| formula | space group | system | method | result | measured |
|---|---|---|---|---|---|
| Sb2Te3Se | #2 | - | r2SCAN+rVV10 | net moment 0.0 μB/atom | - |
| NH4IO3 | R3m | - | r2SCAN+D4 | volume 10 Å³/atom | - |
| MoTe | P63/m | - | r2SCAN+rVV10 | energy of formation -0.2 eV/atom | - |
| ZrNdAs | #129 | - | r2SCAN+rVV10 | density 7.24 g/cm³; energy above competing phases 44 meV/atom; states at Fermi level 0.54 per eV per atom | - |
| MnS2 | Fd-3m | transition: Curie | PBE force theorem | Curie-Weiss temperature by the force theorem -4.0 K | MnS2 (Pa-3): Curie-Weiss temperature -592 K |
| Sr2LiNaF6 | #14 | - | r2SCAN | net moment 0.0 μB/atom | - |
| ZrNb3O6 | R-3 | no spin | r2SCAN | calculated least direct gap 1.47 eV | - |
| InSeCl | P3m1 | - | r2SCAN+rVV10 | energy of formation -1.0 eV/atom | - |
| PbBiFeS4 | P-1 | - | r2SCAN | energy of formation -0.5 eV/atom | - |
| Nb2Tl5S4Cl9 | #71 | - | PBE | net moment 0.0 μB/atom | - |
| Ra2YBiO6 | Fm-3m | - | r2SCAN | calculated least direct gap 2.58 eV | - |
| SrSO4 | Cmcm | - | HSE06 | energy of formation -2.3 eV/atom | SrSO4 (Pnma): formation enthalpy -1453.1 kJ/mol (298 K) |
| GaZnLa | #62 | - | LDA | energy of formation -0.6 eV/atom | - |
| Si9Sb | #10 | - | r2SCAN+rVV10 | net moment 0.0 μB/atom | - |
| TcVCl4F2 | #12 | - | r2SCAN+U | volume 21 Å³/atom | - |
| CuAlSnS4 | Cmcm | - | r2SCAN | shear modulus 36 GPa; Young's modulus 94 GPa | - |